Calculated properties

Crystal & Space group & System & Functional & E$_{form}$ [eV/atom] & observed \\
\hline
cubic manganese monosilicide & #221 & NM calculation & r²SCAN & -0.11 & MnSi (P213): formation enthalpy = -58.8 kJ/mol (298 K) \\
RbKLiAlH6 & R-3m & - & r²SCAN & -0.36 & - \\
HfGeAs2 & P4/nmm & - & r2SCAN+rVV10 & -0.52 & - \\
trigonal BiCoMn$_{2}$O$_{6}$ & #164 & - & r2SCAN+U+rVV10 & -1.45 & - \\